When inverse Heusler Mn2CoGe (F-43m) (+1.2% uniaxial strain along [110]) is calculated with MACE-MPA-0 (machine-learned potential), the V/N is 12.0 Å3/atom.